* HgMnRb2Cl6(100) surface [Fm-3m], slab thickness = 10.8 Å: DFT-HSE06 (remark: not the ground state) valence band maximum below the vacuum level 6.7 eV
* Ni5Ta(100) surface [C2/m], slab thickness = 3.8 Å: HSE12s workfunction 4.4 eV
* AlPd4YMg2 [R-3m]: DFT-PBEsol bulk elastic modulus 110 GPa
* PuRu2Si2 [I4/mmm], (100) surface, 4.1 Å film: DFT-r2SCAN total magnetic moment per atom 0.9 μB/atom
* LaYRh2Ge4 [C2/m], Sn substituting for Ge (site 2 of 3), 1 in 16: r²SCAN+SOC average DOS within approximately ±0.4 eV of the Fermi level 0.394 states/eV per atom
* In3Ni2(11-20) surface [P-3m1], slab thickness = 4.4 Å: DFT-PBEsol (remark: doubtful) average DOS within approximately ±0.2 eV of the Fermi level 0.604 states/eV per atom
* Ni3Fe [R-3m], (11-20) surface, 7.4 Å film: DFT-HSE06 (remark: doubtful: it includes the strain energy of another functional's geometry) surface energy per unit area 1.6 J m-2
* Cu2BeI4 [I-42m]: DFT-HSE06 formation enthalpy -0.6 eV per atom
* Pt2B [P63/mmc], vanadium substitutional on Pt, substituted fraction x = 1/16: DFT-PBEsol spin polarization near the Fermi level 11.26 %
* ordered Cs0.5Rb0.5CdSb0.5As0.5 [Imm2]: DFT-HSE06 volume per atom 34 Å^3/atom
* Pd3CdO4 [Pm-3n], neutral native Cd interstitial (Cd_i), 32-atom cell, chemical potentials of the pure elements: PET-OMat-S (machine-learned potential) formation energy 3.9 eV
* Si4CGe3(100) surface [I-42m], slab thickness = 5.2 Å: HSE12s+SOC calculated band gap 0.0 eV
* Nb2ZrCN2 [P-3m1], Hf substitutional on Zr (HfZr), substituted fraction x = 1/4: r²SCAN+rVV10 energy of substitution 0.0 eV
* Pt3NiTa8 [P422]: DFT-PBEsol formation enthalpy -0.4 eV per atom
* Mo2WTa, (010)-oriented film, slab thickness of about 9 Å, indexed in the ordered cell, Mo atoms nearest the surface replaced with Nb: DFT (LDA) average DOS within approximately ±0.2 eV of the Fermi level 0.741 states/eV per atom
* CrCoCu2O4 [C2/m], Cl substitutional on O (ClO) (next to 3 Co and 1 Cu), substituted fraction x = 1/16: DFT-r2SCAN (remark: doubtful: the cell isn't fully relaxed) energy of substitution 4.2 eV
* MgZn7S7Te [P1], Bi substituting for Zn (site 3 of 7), 1 in 14: PET-OMAD-S (machine-learned potential) energy of substitution 2.3 eV
* ZrAuAl2, (001) film, about 13 Å thick (on the ordered crystal's own axes), with In for the outermost Al: DFT-PBEsol average DOS within approximately ±0.2 eV of the Fermi level 0.706 states/eV per atom
* PdSr3Ba [Cmc21]: DFT-PBEsol volume per atom 45 Å^3/atom
* BaLiOH [P4/nmm], Na substitutional on Li (NaLi), substituted fraction x = 1/8: DFT-HSE06 calculated max. energy gap near EF 3.234 eV, calculated HOMO-LUMO energy gap ΔEHL 3.234 eV
* Al2Se3 [Cmc21]: optB88-vdW formation enthalpy -0.9 eV per atom; vs experiment: Al2Se3 (phase not stated): formation enthalpy = -135 kcal/mol, or -1.17 eV/atom (298 K)
* Pd5Se4(010) surface [P21/c], slab thickness = 4.6 Å: HISS calculated band gap 0.0 eV
* Pb7S3Se3Te [P1], neutral Te-on-Se antisite (TeSe) (site 3 of 3), 28-atom cell, chemical potentials of the pure elements: r²SCAN+rVV10 (remark: doubtful: it includes the strain energy of another functional's geometry) formation energy 0.5 eV
* Zr5Co2Ga [I4/mcm], Cd substituting for Ga, 1 in 4: DFT-PBEsol energy of substitution 1.3 eV